Calculated properties

Calculations on Mg4Rh7Sb6 (space group Im-3m) with DFT-r2SCAN yield a mean Bader charge (Mg) of 1.63 e, a mean Bader charge (Rh) of -0.84 e and a mean Bader charge (Sb) of -0.10 e.

Calculations on YFeIrGe2 (space group I-4m2) with DFT-r2SCAN yield a mean Bader charge (Y) of 1.73 e, a mean Bader charge (Fe) of 0.29 e, a mean Bader charge (Ir) of -1.21 e and a mean Bader charge (Ge) of -0.41 e.

Calculations on Co4RhPt3 (space group C2/m) with DFT-r2SCAN yield a mean Bader charge (Co) of 0.36 e, a mean Bader charge (Rh) of -0.03 e and a mean Bader charge (Pt) of -0.46 e.

With DFT-r2SCAN, we obtain for Cu7GaAl4 (space group P-1) a mean Bader charge (Cu) of -0.72 e, a mean Bader charge (Ga) of -0.13 e and a mean Bader charge (Al) of 1.29 e.

Calculations on LiCuF2 (space group R-3m) with DFT-r2SCAN yield a mean Bader charge (Li) of 0.92 e, a mean Bader charge (Cu) of 0.65 e and a mean Bader charge (F) of -0.78 e.

With DFT-r2SCAN, we obtain for Ba2PdAl3 (space group P63/mmc) a mean Bader charge (Ba) of 1.04 e, a mean Bader charge (Pd) of -1.98 e and a mean Bader charge (Al) of -0.04 e.

With DFT-r2SCAN, we obtain for Sr2Au6In (space group P-3m1) a mean Bader charge (Sr) of 1.46 e, a mean Bader charge (Au) of -0.59 e and a mean Bader charge (In) of 0.59 e.

With r²SCAN+rVV10, we obtain for Gd3Au3Sb4 (space group I-43d) a mean Bader charge (Gd) of 1.67 e, a mean Bader charge (Au) of -1.13 e and a mean Bader charge (Sb) of -0.41 e.

Calculations on PtZnSb (space group F-43m) with DFT-r2SCAN yield a mean Bader charge (Pt) of -1.13 e, a mean Bader charge (Zn) of 0.60 e and a mean Bader charge (Sb) of 0.53 e.

Calculations on Sc3CuN (space group Cmcm) with DFT-r2SCAN yield a mean Bader charge (Sc) of 1.40 e, a mean Bader charge (Cu) of -2.18 e and a mean Bader charge (N) of -2.03 e.

With DFT-r2SCAN, we obtain for Ca2Au4Al3 (space group Cmce) a mean Bader charge (Ca) of 1.42 e, a mean Bader charge (Au) of -1.89 e and a mean Bader charge (Al) of 1.57 e.

Calculations on orthorhombic Gd2TiO5 with DFT-r2SCAN yield a mean Bader charge (Gd) of 2.18 e, a mean Bader charge (Ti) of 2.27 e and a mean Bader charge (O) of -1.33 e.

With DFT-r2SCAN, we obtain for Hf5Zn (space group P4/mmm) a mean Bader charge (Hf) of 0.23 e and a mean Bader charge (Zn) of -1.16 e.

Calculations on Ca2LaS3 (space group Immm) with DFT-r2SCAN yield a mean Bader charge (Ca) of 1.47 e, a mean Bader charge (La) of 1.70 e and a mean Bader charge (S) of -1.55 e.

Calculations on C10H12CuN2O8S2 (space group P21/c) with r²SCAN+rVV10 yield a mean Bader charge (N) of -1.32 e, a mean Bader charge (H) of 0.30 e, a mean Bader charge (Cu) of 1.22 e, a mean Bader charge (C) of 0.19 e, a mean Bader charge (O) of -1.36 e and a mean Bader charge (S) of 3.43 e.

Calculations on La3RhAg (space group Pnma) with DFT-r2SCAN yield a mean Bader charge (La) of 1.12 e, a mean Bader charge (Rh) of -1.87 e and a mean Bader charge (Ag) of -1.49 e.